Relaxed structures from a DFT study of these cases:
- an O vacancy with added H near the interface of amorphous SiO2 on amorphous InGaZnO4
- an O vacancy near the interface of amorphous SiO2 on amorphous InGaZnO4

They can include metastable forms and reference structures, such as a clean host or a free molecule. Learned potentials proposed many of the starting structures, and made any amorphous part.

A periodic cell (Ga20In20O149Si35Zn20, charge +2), relaxed in r2SCAN:
244
Lattice="11 0 0 0 11 0 0 0 26.3236" pbc="T T T"
Si 8.986 9.897 0.141
O 4.873 10.383 0.051
O 6.229 2.079 0.284
O 1.117 7.637 0.283
O 8.211 0.341 0.358
O 7.729 8.877 0.403
Zn 8.636 2.201 0.543
In 4.661 5.8 0.587
Ga 6.301 0.355 0.823
Zn 0.143 5.831 0.785
O 5.159 7.742 0.843
O 9.153 6.023 0.91
O 2.115 10.357 0.927
O 2.373 2.453 1.129
O 10.061 9.418 1.252
Ga 0.884 8.806 1.849
In 8.773 7.699 1.937
O 8.813 3.066 2.206
O 0.712 4.67 2.253
In 1.942 0.9 2.445
O 4.198 5.087 2.45
Zn 4.828 9.078 2.468
O 6.145 10.681 2.471
Zn 2.522 3.96 2.685
O 2.496 8.176 2.761
Ga 10.442 3.454 2.936
O 10.728 7.437 2.967
O 5.884 2.628 3.143
O 0.25 1.854 3.25
O 0.783 10.153 3.252
O 3.593 10.652 3.261
Zn 7.739 2.296 3.609
O 3.009 2.37 3.703
Ga 5.507 4.351 3.67
Zn 3.562 6.797 3.683
O 8.04 8.451 3.69
O 6.927 5.491 3.911
Zn 0.513 5.853 4.026
Zn 7.353 10.212 3.985
In 4.961 1.012 4.084
O 5.028 7.981 4.127
Ga 2.346 9.553 4.081
O 8.547 0.685 4.378
O 2.374 5.526 4.484
O 10.171 4.369 4.555
In 10.667 0.487 4.752
In 9.855 8.145 4.814
Zn 6.724 7.259 4.864
O 5.995 10.636 5.291
O 4.736 4.444 5.365
O 1.776 0.437 5.456
Ga 2.573 2.073 5.466
O 7.237 2.97 5.548
In 8.222 4.829 5.479
O 2.729 8.829 5.682
O 8.575 6.853 5.84
O 10.659 9.683 5.826
O 0.217 6.839 5.934
O 4.325 1.797 6.013
Zn 4.895 9.125 5.987
Ga 3.108 4.907 6.138
O 10.176 1.743 6.392
O 1.835 3.487 6.412
Zn 10.826 3.565 6.367
In 8.016 1.205 6.5
Ga 1.767 7.55 6.601
Ga 5.567 3.38 6.721
O 6.189 7.832 6.899
O 2.952 6.329 7.249
O 9.434 4.673 7.282
In 2.005 10.429 7.308
Ga 9.973 6.507 7.433
O 8.21 10.355 7.377
O 6.645 4.808 7.526
O 4.181 10.045 7.631
O 6.168 1.711 7.663
Zn 10.058 9.719 7.704
Ga 4.528 0.851 7.76
O 4.037 3.885 7.901
Ga 7.498 8.733 7.862
O 2.74 1.254 8.168
O 9.204 7.996 8.227
O 1.494 8.55 8.151
Zn 5.661 6.494 8.329
Zn 10.403 1.603 8.469
O 8.521 2.163 8.49
Ga 2.396 3.033 8.454
O 0.324 10.911 8.515
Ga 7.948 3.963 8.616
O 0.386 6.065 8.658
O 0.555 3.192 8.827
In 2.261 6.895 9.375
O 4.316 7.551 9.403
Ga 6.777 1.437 9.467
O 6.849 9.063 9.573
O 4.998 0.646 9.726
Ga 10.755 4.652 9.651
In 4.752 9.521 9.796
O 6.617 3.281 9.908
Zn 4.82 4.051 9.858
O 8.924 4.92 9.881
Zn 0.874 9.66 10.071
O 3.123 3.005 10.243
O 6.257 6.056 10.361
O 3.433 5.518 10.555
O 2.809 10.089 10.738
O 7.644 0.684 10.878
In 8.326 9.638 10.934
O 10.262 10.371 10.886
In 3.098 1.1 10.981
O 1.338 7.981 11.016
Ga 7.907 5.84 11.185
O 0.497 5.003 11.306
Ga 4.753 6.681 11.274
O 9.745 2.552 11.41
Zn 2.303 4.224 11.513
O 8.943 7.291 11.652
In 7.728 2.635 11.85
Ga 10.539 0.935 11.868
O 4.772 8.487 11.941
O 1.247 1.622 11.958
O 5.672 2.521 12.293
In 0.119 6.933 12.341
Zn 10.518 3.901 12.615
O 7.62 4.646 12.563
In 2.683 8.941 12.693
O 7.596 9.487 12.869
O 3.569 1.115 13.047
O 4.567 5.71 13.014
O 2.193 6.888 13.291
O 9.899 0.092 13.444
O 2.444 4.18 13.441
Si 5.09 1.528 13.478
Zn 8.511 7.884 13.543
Ga 5.759 9.189 13.453
O 5.918 0.132 13.57
O 10.341 5.545 13.729
O 10.401 8.425 13.688
O 1.358 10.19 13.706
Si 3.106 5.646 13.823
Zn 7.886 0.201 13.877
In 5.95 4.209 13.868
In 1.873 2.047 13.995
O 8.192 2.14 14.027
O 10.831 2.722 14.102
Si 10.834 9.919 14.138
O 6.575 7.686 14.284
O 4.068 9.237 14.411
O 5.117 2.502 14.736
Si 9.457 2.609 14.965
Si 9.775 5.517 15.246
O 8.628 6.692 15.349
O 3.381 5.756 15.409
O 9.1 4.084 15.542
O 6.36 5.276 15.508
Si 6.969 6.726 15.54
O 10.426 10.084 15.72
O 1.941 2.01 15.99
Si 4.034 9.71 15.982
O 9.75 1.632 16.215
O 5.386 10.578 16.19
O 7.913 10.865 16.25
O 10.933 5.792 16.331
O 2.746 10.557 16.421
Si 9.518 0.087 16.6
O 4.354 3.758 16.81
Si 3.584 5.148 16.895
O 6.615 7.451 16.933
O 4.154 8.454 16.974
Si 6.531 0.236 17.088
Si 2.416 0.999 17.123
O 6.28 1.82 17.277
O 2.124 4.91 17.566
Si 4.921 2.598 17.749
Si 0.619 5.455 17.743
Si 5.219 7.523 17.748
O 3.752 1.493 17.924
O 4.45 6.115 17.871
O 9.808 10.871 18.163
O 1.279 0.796 18.273
O 10.748 4.394 18.605
O 0.677 6.826 18.6
O 6.631 10.561 18.555
Si 10.915 0.607 19.099
O 5.299 3.342 19.145
O 5.694 8.145 19.174
O 10.27 2.011 19.591
O 2.694 8.213 19.6
Si 5.927 9.671 19.689
Si 1.436 7.247 19.938
Si 10.586 3.538 19.953
O 4.426 10.211 20.052
O 0.142 10.709 20.414
Si 4.955 4.015 20.541
O 5.08 5.637 20.643
Si 3.449 9.116 20.718
O 1.999 5.963 20.772
O 0.912 3.567 20.883
O 9.418 4.181 20.918
O 0.436 8.108 20.874
O 3.441 3.679 20.98
O 6.778 9.681 21.056
Si 2.114 4.474 21.394
Si 0.718 9.611 21.424
O 5.985 3.403 21.611
O 4.348 8.102 21.617
O 2.317 9.821 21.633
Si 5.133 6.722 21.827
O 6.701 6.949 22.152
O 6.278 0.864 22.433
Si 9.17 3.955 22.49
Si 6.889 10.362 22.52
Si 6.603 2.409 22.684
O 8.188 2.71 22.757
O 8.482 10.527 22.799
O 10.993 9.728 22.859
O 2.199 4.717 23.039
O 9.007 7.949 23.123
O 4.392 6.143 23.193
Si 7.852 6.839 23.245
O 10.543 3.658 23.273
O 8.512 5.303 23.254
Si 9.52 9.476 23.42
Si 2.881 5.988 23.739
O 6.229 9.512 23.72
O 1.851 7.269 23.807
O 5.995 2.84 24.115
Si 10.91 3.78 24.844
O 7.221 6.848 24.761
O 9.63 9.749 25.013
O 1.18 2.799 25.149
O 2.987 0.871 25.337
O 0.179 5.277 25.298
O 3.043 9.021 25.271
Si 2.146 7.671 25.369
O 3.122 6.216 25.454
In 6.032 8.573 25.482
Si 5.537 3.126 25.598
O 3.907 3.333 25.624
O 9.431 3.393 25.596
In 8.229 5.183 25.649
Si 2.567 2.362 25.863
O 6.16 4.586 26.081
Si 3.23 10.439 26.078

A periodic cell (Ga20In20O149Si35Zn20, charge +1, net moment 1 μB), relaxed in r2SCAN:
244
Lattice="11 0 0 0 11 0 0 0 26.3236" pbc="T T T"
Si 8.979 9.932 0.147
O 4.863 10.293 0.07
O 1.081 7.606 0.257
O 8.197 0.389 0.373
O 5.816 2.003 0.396
O 7.729 8.908 0.38
Zn 8.902 2.144 0.601
In 4.616 5.829 0.667
Ga 6.267 0.339 0.816
Zn 0.162 5.775 0.75
O 9.203 6.012 0.827
O 5.22 7.737 0.931
O 2.11 10.302 0.898
O 2.394 2.368 0.97
O 10.055 9.44 1.252
Ga 0.876 8.772 1.833
In 8.783 7.671 1.883
O 8.846 3.127 2.202
O 0.789 4.677 2.297
In 1.951 0.854 2.389
Zn 2.564 3.813 2.388
Zn 4.882 9.066 2.455
O 6.16 10.687 2.481
O 4.092 5.098 2.563
O 2.499 8.139 2.732
Ga 10.485 3.473 2.959
O 10.741 7.418 2.95
O 0.226 1.819 3.135
O 5.879 2.64 3.175
O 0.804 10.134 3.235
O 3.607 10.637 3.246
Zn 7.739 2.336 3.581
O 2.98 2.361 3.622
O 8.051 8.449 3.631
Ga 5.47 4.35 3.692
Zn 3.601 6.808 3.691
O 6.902 5.479 3.901
Zn 7.402 10.215 3.946
Zn 0.591 5.866 4.031
Ga 2.37 9.509 4.037
In 4.983 0.985 4.066
O 5.049 8.032 4.171
O 8.554 0.723 4.33
O 10.216 4.389 4.566
In 10.67 0.505 4.714
Zn 6.74 7.273 4.83
In 9.847 8.122 4.788
O 2.345 5.975 4.877
O 6.085 10.677 5.308
O 1.738 0.485 5.447
Ga 2.566 2.102 5.402
O 4.696 4.432 5.382
In 8.238 4.849 5.454
O 7.243 2.992 5.559
O 2.719 8.874 5.681
O 8.51 6.876 5.808
O 10.568 9.715 5.779
O 4.301 1.78 5.975
O 0.151 6.878 5.995
Zn 4.94 9.158 5.984
Ga 3.145 4.913 6.276
O 10.142 1.755 6.366
O 1.829 3.506 6.377
Zn 10.815 3.571 6.397
In 7.976 1.17 6.454
Ga 1.852 7.435 6.483
Ga 5.583 3.376 6.705
O 6.176 7.859 6.946
O 9.407 4.699 7.285
In 1.997 10.387 7.256
O 3.033 6.343 7.398
O 6.598 4.817 7.549
Ga 9.992 6.521 7.476
O 8.204 10.39 7.469
O 6.142 1.718 7.647
O 4.197 10.052 7.624
Ga 4.501 0.863 7.743
Zn 10.063 9.687 7.668
O 4.006 3.842 7.891
Ga 7.491 8.747 7.891
O 1.482 8.505 8.071
O 2.717 1.22 8.174
O 9.187 7.995 8.249
Zn 5.616 6.526 8.331
Zn 10.364 1.563 8.421
O 8.494 2.172 8.477
Ga 2.364 2.991 8.453
O 0.319 10.889 8.491
Ga 7.933 3.98 8.6
O 0.378 6.037 8.696
O 0.522 3.167 8.802
Ga 6.783 1.45 9.442
In 2.248 6.928 9.366
O 4.312 7.59 9.469
O 6.845 9.072 9.608
O 4.994 0.671 9.727
Ga 10.746 4.62 9.67
Zn 4.802 4.066 9.838
In 4.755 9.556 9.795
O 6.599 3.289 9.908
O 8.915 4.899 9.896
Zn 0.88 9.672 10.04
O 3.099 3.008 10.237
O 6.259 6.077 10.368
O 3.444 5.526 10.553
O 2.805 10.104 10.75
O 7.638 0.711 10.876
In 8.333 9.675 10.924
O 10.277 10.388 10.892
In 3.105 1.111 10.994
O 1.333 8 11.021
Ga 7.906 5.852 11.181
O 0.498 4.994 11.318
Ga 4.753 6.709 11.269
O 9.752 2.559 11.429
Zn 2.314 4.245 11.511
O 8.952 7.294 11.656
In 7.725 2.662 11.829
Ga 10.554 0.946 11.875
O 1.258 1.635 11.985
O 4.771 8.51 11.975
O 5.681 2.537 12.318
In 0.114 6.938 12.332
Zn 10.53 3.898 12.633
O 7.619 4.661 12.567
In 2.688 8.95 12.695
O 7.597 9.512 12.861
O 4.57 5.732 13.021
O 3.58 1.127 13.063
O 2.192 6.896 13.311
O 2.451 4.191 13.443
O 9.913 0.102 13.454
Si 5.095 1.551 13.503
Zn 8.511 7.905 13.532
Ga 5.762 9.214 13.467
O 5.928 0.158 13.609
O 10.325 5.552 13.719
O 10.401 8.431 13.69
O 1.368 10.188 13.725
Si 3.114 5.656 13.832
Zn 7.901 0.226 13.853
In 5.952 4.233 13.867
In 1.893 2.07 14.015
O 8.207 2.156 14.035
O 10.848 2.735 14.133
Si 10.842 9.922 14.144
O 6.595 7.716 14.298
O 4.072 9.264 14.434
O 5.099 2.538 14.754
Si 9.466 2.618 14.981
Si 9.78 5.527 15.242
O 3.41 5.731 15.418
O 8.639 6.705 15.368
O 6.368 5.298 15.51
Si 6.981 6.746 15.549
O 9.111 4.094 15.559
O 10.434 10.085 15.727
O 1.993 2.048 16.014
Si 4.042 9.733 16.003
O 9.755 1.633 16.228
O 5.399 10.59 16.22
O 10.969 5.803 16.293
O 7.928 10.857 16.285
O 2.764 10.59 16.457
Si 9.532 0.086 16.614
O 4.405 3.776 16.898
Si 3.608 5.152 16.917
O 6.62 7.468 16.942
O 4.155 8.469 16.986
Si 6.549 0.238 17.116
Si 2.448 1.037 17.157
O 6.311 1.825 17.297
O 2.139 4.923 17.569
Si 0.633 5.473 17.716
Si 4.972 2.603 17.82
Si 5.224 7.542 17.759
O 4.457 6.136 17.888
O 3.783 1.513 17.976
O 9.846 10.864 18.171
O 1.295 0.846 18.295
O 10.748 4.412 18.559
O 0.672 6.854 18.558
O 6.631 10.575 18.589
Si 10.923 0.643 19.108
O 5.41 3.298 19.23
O 5.699 8.157 19.184
O 10.231 2.042 19.549
O 2.684 8.218 19.598
Si 5.919 9.679 19.715
Si 10.568 3.566 19.912
Si 1.403 7.273 19.913
O 4.413 10.208 20.069
O 0.153 10.78 20.446
Si 4.954 4.013 20.582
O 5.124 5.632 20.664
Si 3.437 9.106 20.73
O 0.893 3.555 20.838
O 3.394 3.721 20.834
O 1.923 5.983 20.756
O 0.392 8.157 20.815
O 9.428 4.254 20.867
O 6.763 9.679 21.081
Si 2.084 4.483 21.342
Si 0.699 9.634 21.423
O 4.334 8.086 21.618
O 2.301 9.807 21.641
O 5.806 3.407 21.803
Si 5.133 6.716 21.856
O 6.687 6.987 22.203
O 6.275 0.868 22.438
Si 9.167 3.999 22.439
Si 6.88 10.363 22.545
O 8.195 2.727 22.598
Si 6.623 2.402 22.73
O 8.479 10.526 22.796
O 10.978 9.711 22.858
O 2.208 4.672 22.982
O 10.533 3.705 23.233
O 8.496 5.31 23.207
O 4.368 6.115 23.188
O 8.984 7.954 23.213
Si 7.837 6.824 23.299
Si 9.508 9.486 23.446
Si 2.86 5.929 23.741
O 1.818 7.207 23.785
O 6.227 9.532 23.754
O 6.259 2.753 24.265
Si 10.964 3.698 24.797
O 7.183 6.787 24.802
O 1.129 2.563 24.985
O 9.642 9.831 25.023
O 2.985 0.723 25.236
O 3.823 3.216 25.308
O 0.468 5.097 25.34
Si 2.119 7.603 25.349
O 3.051 8.928 25.262
O 3.105 6.179 25.441
In 6.021 8.522 25.494
Si 5.432 3.058 25.593
O 9.516 3.34 25.585
Si 2.549 2.229 25.684
In 8.089 5.043 25.742
O 6.01 4.52 26.13
Si 3.237 10.347 26.055

A periodic cell (Ga20In20O149Si35Zn20, charge -1, net moment 1 μB), relaxed in r2SCAN:
244
Lattice="11 0 0 0 11 0 0 0 26.3236" pbc="T T T"
O 6.345 4.651 0.105
O 7.602 10.119 0.096
O 4.699 10.454 0.096
Si 9.252 10.046 0.195
O 6.75 1.942 0.367
O 1.144 7.46 0.51
Zn 8.729 2.1 0.635
O 4.328 3.018 0.596
O 9.848 0.501 0.658
O 1.682 2.477 0.655
Zn 0.154 5.706 0.661
In 4.866 6.331 0.675
Ga 6.233 0.235 0.76
O 1.969 10.393 0.808
O 9.235 5.969 1.156
O 9.74 8.938 1.276
O 6.303 7.875 1.486
In 0.79 0.821 1.636
Zn 2.922 3.607 1.856
Ga 0.571 8.505 2.063
O 8.989 3.162 2.211
O 0.934 4.755 2.227
In 8.338 7.449 2.227
O 4.32 5.389 2.509
O 6.345 10.958 2.558
Zn 5.252 9.178 2.725
Ga 10.61 3.627 2.914
O 2.23 8.183 2.924
O 0.579 10.194 3.119
O 3.821 10.486 3.142
O 6.052 2.902 3.164
O 10.54 7.348 3.207
O 0.329 1.981 3.281
O 3.167 2.498 3.394
Zn 7.839 2.417 3.578
Ga 5.622 4.624 3.62
Zn 3.549 6.915 3.578
In 4.889 1.209 3.672
O 7.166 5.698 3.857
Ga 2.322 9.816 3.907
Zn 0.715 5.932 3.961
O 8.015 8.638 3.954
O 5.076 7.966 4.272
Zn 7.316 10.399 4.274
O 8.585 0.841 4.468
O 10.348 4.482 4.576
In 10.746 0.599 4.746
O 2.386 6.112 4.91
Zn 6.775 7.316 5.044
In 9.874 8.27 4.963
Ga 2.638 2.244 5.106
O 1.924 0.546 5.234
O 4.915 4.767 5.367
In 8.435 4.955 5.445
O 5.723 10.827 5.357
O 7.367 3.156 5.633
O 2.678 9.024 5.601
O 4.469 2.108 5.691
Zn 4.784 9.042 5.916
O 10.81 9.834 5.863
O 8.606 6.947 6.029
O 0.201 7.011 6.115
O 1.983 3.579 6.226
Ga 3.265 5.028 6.209
O 10.328 1.873 6.384
Zn 10.997 3.703 6.394
Ga 1.923 7.544 6.436
In 8.172 1.388 6.565
Ga 5.669 3.515 6.622
Ga 4.794 0.71 6.933
O 6.215 7.877 6.957
O 8.284 10.369 7.122
In 2.059 10.49 7.163
O 9.542 4.763 7.341
O 3.078 6.432 7.381
O 6.68 4.872 7.644
Ga 10.045 6.636 7.555
O 4.311 10.034 7.58
O 6.209 1.671 7.657
Zn 10.136 9.845 7.709
O 3.049 1.241 7.806
O 4.119 3.95 7.817
Ga 7.562 8.816 7.802
O 1.637 8.626 8.14
Ga 2.585 2.916 8.314
Zn 10.531 1.7 8.438
Zn 5.752 6.558 8.384
O 9.267 8.16 8.353
O 0.456 0.025 8.486
O 8.648 2.234 8.488
Ga 8.024 3.993 8.611
O 0.739 3.26 8.697
O 0.412 6.166 8.8
In 2.36 6.944 9.344
Ga 6.63 1.403 9.511
O 4.418 7.602 9.505
O 6.889 9.21 9.481
Ga 10.873 4.637 9.626
In 4.757 9.608 9.676
Zn 4.873 4.079 9.753
O 6.649 3.266 9.904
O 9.025 4.832 9.952
Zn 1.024 9.62 9.959
O 5.055 0.607 10.066
O 3.198 2.944 10.15
O 6.385 6.138 10.404
O 3.577 5.5 10.534
O 7.771 0.719 10.803
In 8.424 9.629 10.797
O 2.844 10.089 10.776
O 10.389 10.305 10.818
In 3.248 1.089 11.063
O 1.458 7.946 11.056
Ga 8.018 5.836 11.197
O 0.627 4.925 11.298
Ga 4.846 6.708 11.291
O 9.884 2.485 11.392
Zn 2.449 4.195 11.453
O 9.06 7.28 11.626
In 7.842 2.671 11.749
Ga 10.681 0.86 11.801
O 1.368 1.585 11.998
O 4.809 8.459 12.054
In 0.206 6.872 12.307
O 5.82 2.501 12.378
Zn 10.678 3.802 12.592
O 7.695 4.636 12.56
In 2.752 8.898 12.707
O 7.624 9.459 12.715
O 3.697 1.124 13.143
O 4.653 5.701 13.052
O 10.009 0.031 13.375
O 2.547 4.141 13.408
O 2.257 6.837 13.368
Zn 8.575 7.913 13.486
Ga 5.82 9.199 13.491
Zn 7.998 0.207 13.562
Si 5.222 1.536 13.574
O 10.312 5.471 13.618
O 6.033 0.121 13.662
O 10.467 8.361 13.67
O 1.435 10.113 13.78
In 6.061 4.218 13.881
Si 3.196 5.599 13.858
In 1.988 2.052 14.021
O 8.314 2.089 13.955
O 10.944 2.683 14.147
Si 10.89 9.854 14.131
O 6.754 7.806 14.4
O 4.161 9.231 14.514
O 5.244 2.534 14.82
Si 9.537 2.533 14.948
Si 9.826 5.44 15.16
O 8.73 6.635 15.394
O 9.151 4.013 15.509
O 6.405 5.341 15.51
O 3.481 5.625 15.454
Si 7.086 6.756 15.61
O 10.364 9.998 15.678
O 2.164 2.054 16.009
O 0.105 5.685 16.106
Si 4.135 9.739 16.068
O 9.784 1.531 16.189
O 5.418 10.7 16.269
O 2.808 10.545 16.499
O 7.931 10.795 16.535
Si 9.54 10.998 16.643
Si 3.656 5.15 16.998
O 6.743 7.425 17.042
O 4.445 3.765 17.081
O 4.33 8.527 17.111
Si 2.539 1.02 17.157
Si 6.543 0.241 17.273
O 6.37 1.841 17.486
O 2.159 5.018 17.628
Si 0.631 5.543 17.614
O 4.527 6.154 17.936
Si 5.352 7.535 17.872
O 3.844 1.445 18.042
Si 5.002 2.575 17.992
O 1.35 0.911 18.247
O 10.011 10.741 18.161
O 0.576 7.032 18.265
O 10.653 4.562 18.461
O 6.448 10.555 18.735
Si 10.975 0.713 19.032
O 10.132 2.08 19.202
O 5.812 8.084 19.338
O 5.326 3.179 19.471
O 2.602 8.092 19.636
Si 10.36 3.581 19.713
Si 1.123 7.426 19.721
Si 5.905 9.614 19.92
O 3.096 4.198 20.432
O 4.374 9.931 20.369
O 0.278 0.097 20.489
O 0.149 8.481 20.465
O 9.072 4.061 20.582
O 1.209 6.085 20.607
O 0.64 3.541 20.696
Si 4.66 3.941 20.716
Si 3.331 8.822 20.895
O 5.307 5.409 20.999
Si 1.716 4.648 21.113
O 6.802 9.834 21.239
Si 0.608 9.775 21.341
O 2.18 9.615 21.709
O 4.006 7.661 21.811
O 4.798 3.059 22.064
Si 8.727 4.09 22.163
Si 4.984 6.437 22.21
O 7.367 3.299 22.497
O 6.137 0.97 22.722
O 1.843 4.764 22.711
O 8.569 5.615 22.677
O 6.388 7.056 22.672
O 10.852 9.845 22.747
Si 6.82 10.508 22.738
O 8.822 8.198 22.939
Si 6.019 2.543 22.994
O 9.977 3.502 22.996
O 8.398 10.765 23.095
Si 7.881 6.938 23.264
O 4.282 5.575 23.424
Si 9.448 9.601 23.466
O 6.123 9.594 23.834
Si 2.817 5.063 23.949
O 5.698 2.901 24.535
Si 10.381 3.474 24.565
O 0.572 2.375 24.68
O 2.822 3.689 24.822
O 2.255 6.335 24.801
O 7.728 6.853 24.888
O 2.787 0.876 25.133
O 9.755 9.586 25.053
O 10.66 4.926 25.246
O 8.956 3.113 25.34
O 2.932 8.941 25.323
Si 2.055 2.343 25.396
In 6.225 8.518 25.551
In 8.353 5.111 25.885
Si 2.523 7.47 25.936
Si 3.1 10.48 25.994
Si 5.703 3.141 26.157

A periodic cell (Ga20In20O149Si35Zn20), relaxed in r2SCAN:
244
Lattice="11 0 0 0 11 0 0 0 26.3236" pbc="T T T"
O 4.857 10.269 0.086
O 1.064 7.609 0.243
Si 8.967 9.943 0.16
O 8.178 0.399 0.382
O 5.681 1.985 0.422
O 7.727 8.912 0.392
Zn 8.948 2.137 0.613
Zn 0.175 5.755 0.696
In 4.594 5.837 0.68
Ga 6.25 0.348 0.807
O 9.246 6.015 0.848
O 2.361 2.362 0.92
O 2.106 10.288 0.898
O 5.225 7.74 0.962
O 10.05 9.463 1.262
Ga 0.861 8.778 1.829
In 8.773 7.662 1.898
O 8.857 3.15 2.202
Zn 2.582 3.812 2.334
O 0.813 4.698 2.287
In 1.952 0.859 2.368
Zn 4.901 9.075 2.45
O 6.16 10.713 2.487
O 4.083 5.114 2.6
O 2.481 8.134 2.733
Ga 10.502 3.504 2.944
O 10.745 7.451 2.972
O 0.237 1.843 3.128
O 5.892 2.668 3.191
O 0.807 10.153 3.24
O 3.608 10.643 3.248
O 2.995 2.367 3.592
Zn 7.75 2.359 3.574
Ga 5.475 4.378 3.698
Zn 3.612 6.82 3.679
O 8.047 8.459 3.655
O 6.908 5.509 3.92
Zn 7.412 10.234 3.933
Zn 0.622 5.903 3.993
Ga 2.373 9.504 4.021
In 4.988 1.001 4.052
O 5.041 8.067 4.196
O 8.561 0.745 4.322
O 10.243 4.421 4.561
In 10.675 0.531 4.704
Zn 6.741 7.295 4.845
In 9.854 8.146 4.798
O 2.346 6.026 4.903
O 6.113 10.72 5.318
Ga 2.572 2.133 5.372
O 4.7 4.452 5.395
In 8.269 4.867 5.435
O 1.725 0.532 5.461
O 7.252 3.022 5.577
O 2.692 8.914 5.69
O 8.529 6.891 5.845
O 10.538 9.756 5.795
O 4.296 1.795 5.972
O 0.155 6.917 6.02
Zn 4.953 9.19 5.971
Ga 3.146 4.936 6.276
In 7.961 1.172 6.434
O 10.13 1.783 6.358
O 1.839 3.525 6.375
Zn 10.823 3.593 6.377
Ga 1.861 7.456 6.488
Ga 5.593 3.398 6.706
O 6.178 7.876 6.946
In 1.99 10.415 7.246
O 9.412 4.712 7.295
O 3.037 6.358 7.412
Ga 9.977 6.551 7.472
O 8.176 10.429 7.528
O 6.14 1.74 7.647
O 6.588 4.836 7.581
O 4.207 10.066 7.614
Ga 4.506 0.878 7.731
Zn 10.042 9.729 7.678
O 4.01 3.856 7.902
Ga 7.489 8.758 7.898
O 1.509 8.536 8.104
O 2.729 1.224 8.21
Zn 5.61 6.529 8.319
O 9.189 8.027 8.274
Zn 10.368 1.592 8.396
O 8.496 2.181 8.479
Ga 2.375 3.002 8.453
O 0.318 10.916 8.492
Ga 7.94 3.989 8.597
O 0.367 6.071 8.709
O 0.537 3.183 8.806
Ga 6.806 1.444 9.43
In 2.255 6.93 9.371
O 4.325 7.587 9.474
O 6.839 9.048 9.622
O 5.014 0.669 9.726
Ga 10.751 4.637 9.659
Zn 4.819 4.073 9.832
In 4.755 9.559 9.774
O 6.611 3.282 9.918
O 8.92 4.888 9.912
Zn 0.895 9.653 10.006
O 3.115 3.015 10.246
O 6.26 6.062 10.39
O 3.443 5.534 10.564
O 2.816 10.098 10.745
O 7.654 0.701 10.875
In 8.343 9.66 10.906
O 10.294 10.353 10.894
In 3.115 1.107 10.971
O 1.346 7.996 11.038
Ga 7.909 5.842 11.191
O 0.503 4.987 11.318
Ga 4.758 6.71 11.273
O 9.762 2.539 11.434
Zn 2.322 4.245 11.512
O 8.96 7.281 11.662
In 7.735 2.662 11.814
Ga 10.566 0.921 11.857
O 1.266 1.615 11.981
O 4.77 8.502 11.986
O 5.699 2.529 12.331
In 0.12 6.925 12.332
Zn 10.546 3.878 12.627
O 7.629 4.651 12.58
In 2.689 8.942 12.687
O 7.598 9.502 12.847
O 4.574 5.721 13.032
O 3.59 1.116 13.051
O 2.195 6.886 13.328
O 9.924 0.09 13.447
O 2.453 4.18 13.447
Si 5.1 1.542 13.507
Zn 8.515 7.902 13.528
Ga 5.766 9.208 13.467
O 5.936 0.149 13.62
O 10.327 5.534 13.713
O 10.407 8.418 13.694
O 1.377 10.176 13.736
Zn 7.911 0.224 13.81
Si 3.118 5.643 13.839
In 5.955 4.221 13.866
In 1.903 2.051 14.009
O 8.217 2.144 14.035
O 10.861 2.724 14.139
Si 10.847 9.91 14.143
O 6.608 7.716 14.307
O 4.078 9.262 14.438
O 5.089 2.53 14.758
Si 9.476 2.603 14.981
Si 9.786 5.511 15.235
O 3.416 5.709 15.427
O 8.647 6.688 15.37
O 6.372 5.29 15.509
O 9.12 4.079 15.561
Si 6.99 6.735 15.552
O 10.431 10.071 15.723
O 2.01 2.032 16.012
Si 4.051 9.723 16.007
O 9.762 1.617 16.229
O 5.402 10.583 16.233
O 10.983 5.79 16.277
O 7.929 10.844 16.307
O 2.772 10.575 16.47
Si 9.533 0.07 16.616
O 4.413 3.765 16.926
Si 3.613 5.14 16.928
O 6.631 7.452 16.949
O 4.165 8.451 16.981
Si 6.553 0.23 17.132
Si 2.458 1.026 17.162
O 6.316 1.818 17.311
O 2.142 4.923 17.579
Si 0.632 5.469 17.709
Si 4.98 2.592 17.847
Si 5.233 7.531 17.763
O 4.464 6.127 17.895
O 3.789 1.503 17.989
O 9.861 10.838 18.169
O 1.302 0.836 18.296
O 10.744 4.405 18.541
O 0.654 6.857 18.541
O 6.626 10.57 18.606
Si 10.927 0.633 19.104
O 5.701 8.15 19.185
O 5.425 3.279 19.26
O 10.224 2.032 19.516
O 2.664 8.216 19.59
Si 5.912 9.669 19.728
Si 10.558 3.554 19.894
Si 1.379 7.276 19.902
O 4.401 10.193 20.068
O 0.151 10.787 20.453
Si 4.948 4.011 20.602
O 5.141 5.626 20.673
O 1.885 5.979 20.736
Si 3.421 9.094 20.729
O 0.887 3.538 20.812
O 3.378 3.739 20.796
O 9.413 4.229 20.837
O 0.368 8.164 20.799
O 6.752 9.661 21.093
Si 2.064 4.481 21.323
Si 0.683 9.631 21.428
O 4.312 8.07 21.61
O 2.287 9.796 21.64
O 5.747 3.403 21.855
Si 5.121 6.709 21.873
O 6.658 7.014 22.238
O 6.272 0.867 22.394
Si 9.15 4.01 22.419
O 8.165 2.746 22.587
Si 6.872 10.365 22.551
Si 6.603 2.393 22.748
O 8.473 10.533 22.791
O 10.963 9.706 22.862
O 2.184 4.664 22.956
O 8.495 5.338 23.122
O 10.518 3.713 23.207
O 4.334 6.095 23.178
O 8.963 7.966 23.229
Si 7.827 6.818 23.319
Si 9.492 9.491 23.459
Si 2.827 5.912 23.742
O 1.793 7.201 23.771
O 6.219 9.565 23.776
O 6.252 2.665 24.299
Si 10.983 3.655 24.764
O 7.182 6.77 24.819
O 1.135 2.497 24.889
O 9.629 9.851 25.031
O 2.984 0.684 25.219
O 3.785 3.183 25.224
O 0.545 5.031 25.32
Si 2.104 7.597 25.337
O 3.044 8.914 25.252
O 3.083 6.179 25.428
In 6.027 8.497 25.502
Si 2.533 2.195 25.633
Si 5.379 3.034 25.586
O 9.588 3.27 25.584
In 8.055 4.99 25.847
O 5.925 4.502 26.114
Si 3.237 10.324 26.056
